Al on Ga's site next to Mn on Ga's site in wurtzite GaN (P63mc) (charge +1, spin 3/2, about C1 symmetry, nucleus: Ga with 4 N at 1.94 to 2.00 Å, 3.2 Å from the atom with the most spin) was studied in HSE06 (remark: the isotropic part lacks core polarization), where its principal ⁶⁹Ga hyperfine value (smallest in size) equals 24.9 MHz, its principal ⁶⁹Ga hyperfine value (middle in size) equals 25.2 MHz and its principal ⁶⁹Ga hyperfine value (largest in size) equals 29.1 MHz.